Calculations on a defect pair of an As-on-Ga antisite defect and S substituting for As in zinc-blende GaAs (charge state +1) with r²SCAN yield a Bader charge of one As atom 1.5 Å from the defect center of 0.17 e, a q_Bader(Ga) averaged over 3 atoms 3.0 Å from the defect center of 0.78 e, a q_Bader(As) averaged over 3 atoms 3.4 Å from the defect center of -0.50 e, a q_Bader(Ga) averaged over 5 atoms 4.3 Å from the defect center of 0.67 e and a q_Bader(As) averaged over 3 atoms 4.9 Å from the defect center of -0.65 e.

With r²SCAN on r²SCAN+rVV10 geometries, we obtain for a surface As atom (bonded to 2 Ga and In, and to Cl of the adsorbate; 0.6 Å below the adsorbate-free surface's top heavy atom) beside reacted Cl2 (split into Cl (on In) and Cl (on As)) on pristine In₀.₅Ga₀.₅As (110) facet (coverage 0.69 × 10¹⁴ cm⁻²) (remark: the alloy is an ordered stand-in; other products may be lower) an initial-state Bader charge of As (no core hole) of -0.11 e and a q_Bader(As) with the core hole (hole charge included) of -0.20 e.